compound & space group & system & method & remark & result \\
\hline
Zr₂Ru₃PtSi₂Ge & No. 38 & - & SCAN & doubtful: it includes the strain energy of another functional's geometry & formation energy from the elements -0.80 eV/atom \\
Mn2Al3Ga3 & Cmm2 & - & DFT-r2SCAN & - & calculated E_gap 0.00 eV \\
AuAsS & No. 29 & +3% (001) biaxial strain & rev-vdW-DF2 & - & mean atomic volume 23.0 Å³/atom \\
CaRuPb₂O₆ & No. 148 & uniaxial strain ∥ [11̄00]: +4.5% & r²SCAN+rVV10 & - & near-Fermi-level density of states (DOS, window half-width ≈ 0.2 eV) 0.209 states/eV per atom; near-EF spin polarization 98.29 %; largest local spin magnetic moment μ_spin 1.317 Bohr magnetons \\
C₁₈H₁₄O₂Se₂ & No. 2 & +1.5% (010) biaxial strain & HSE06+D3(BJ) & - & calculated E_gap 1.24 eV \\
NaInHfF₆ & No. 149 & (101̄0) biaxial strain, ε∥ = +3%, ε⊥ = 0 & DFT-HSE06 & - & mean nearest-neighbour distance 2.132 angstrom; distance from indium to the closest atom in its first coordination shell 2.847 angstrom; longest In–X distance (X = first-shell neighbor) 2.970 angstrom \\
Co₂Pd₂Cu & No. 107 & - & DFT-PBEsol & - & total magnetic moment per atom 0.75 μB/atom \\
MoRh₆Sn & No. 123 & - & SevenNet-0 (machine-learned potential) & - & mean atomic volume 15.1 Å³/atom \\